First-principles data

TM gives the point defect Ge_As (site 5 of 8) in monoclinic ordered In0.125Ga0.375Al0.5As [Cm] (1 in every 24 substituted) (remark: doubtful: it includes the strain energy of another functional's geometry) a substitution energy of 1.8 eV.

BEEF-vdW predicts that the point defect Mo_W in rhombohedral WNb3C4 [R-3m] (1 in every 4 substituted) has a substitution energy of -0.2 eV.

LDA gives the point defect Rh_W in 2H-WSe2 (1 in every 8 substituted) (remark: doubtful: it includes the strain energy of another functional's geometry) a substitution energy of 2.5 eV.

LDA predicts that the point defect Ge_Se (site 1 of 3) in monoclinic HfSe3 [P21/m] (1 in every 24 substituted) (remark: doubtful: it includes the strain energy of another functional's geometry) has a substitution energy of 0.9 eV.

r²SCAN-L predicts that the point defect Ta_Nb (site 2 of 2) in trigonal TiNb2SiC4 [P3m1] (1 in every 8 substituted) (remark: doubtful: it includes the strain energy of another functional's geometry) has a substitution energy of -0.2 eV.

r²SCAN+rVV10 predicts that the point defect Au_Hg (site 1 of 2) in triclinic ordered Cd0.5Hg0.5Se [P1] (1 in every 8 substituted) has a substitution energy of 1.4 eV.

r²SCAN+SOC gives the point defect Cd_Mg (site 2 of 2) in tetragonal ScMg4Se5 [I4/mmm] (1 in every 20 substituted) (remark: doubtful: it includes the strain energy of another functional's geometry) a substitution energy of 1.6 eV.

r²SCAN+SOC predicts that the point defect As_Si in hexagonal V3C2Si [P63/mmc] (1 in every 8 substituted) has a substitution energy of 0.4 eV.

LDA gives the point defect Zr_Y (next to 12 Si) in hexagonal PtY2Si3 [P6/mmm] (1 in every 8 substituted) (remark: doubtful: it includes the strain energy of another functional's geometry) a substitution energy of 0.8 eV.

r²SCAN-L gives the point defect Se_Al in double perovskite NbAlSr2O6 (1 in every 4 substituted) (remark: doubtful: it includes the strain energy of another functional's geometry) a substitution energy of 10.4 eV.

SCAN+rVV10 predicts that Tl substituting for Hg in AgHg2BS4 [Pmn21] (1 in 8) (remark: doubtful: it includes the strain energy of another functional's geometry) has a substitution energy of 0.5 eV.

PBEsol predicts that Ni substituting for Pt in Ti2Pt2Pd [P4/mbm] (1 in 12) has a substitution energy of 0.7 eV.

r²SCAN+D3(BJ)-ATM predicts that the point defect Sb_Zn in Sr-hardystonite (ZnSr2Si2O7) (1 in every 4 substituted) has a substitution energy of 4.5 eV.

PBEsol predicts that the point defect Sb_Cu (site 1 of 2) in orthorhombic Cu3Ba2O4Br2 [Fmmm] (1 in every 9 substituted) (remark: doubtful) has a substitution energy of -1.8 eV.

PBEsol predicts that Zr substituting for W in W3Ru [Pm-3n] (1 in 24) has a substitution energy of -0.2 eV.

HSE06 predicts that the point defect Nb_Ti in tetragonal VTi [P4/nmm] (1 in every 16 substituted) has a substitution energy of -0.1 eV.